Computed values

Within rSCAN, Sc$_{6}$SeTe$_{8}$ (space group P3m1) is found to have a calculated band gap of 0.70 eV. InAl$_{3}$SbAs$_{3}$ (space group P3m1) was studied in r²SCAN, where its hole mass (harmonic mean over directions) equals 0.248 m_e, its shear modulus (Hill average) equals 35.70 GPa, its Young's modulus (Hill average) equals 90.46 GPa, its elastic constant C11 equals 115.8 GPa and its elastic constant C12 equals 43.21 GPa.